Computed values

Within GGA-PBE, orthorhombic SrCa5SnGeO2 in Amm2, #38 is found to have a calculated band gap Eg of 0.00 eV.